Crystal & System & Functional & Remark & Change in adsorbate binding energy from the clean surface (positive = weakened, negative = strengthened) [eV] \\
\hline
chemisorbed N atom on cyclopentadienyl-modified Ru(0001) (1.9 ligands/nm²) & in-plane cell area 1.59 nm² & r2SCAN+rVV10//rev-vdW-DF2 & the same calculation in rev-vdW-DF2 missed its lab check on clean surfaces; the clean surface's cell may differ in width & 0.03 \\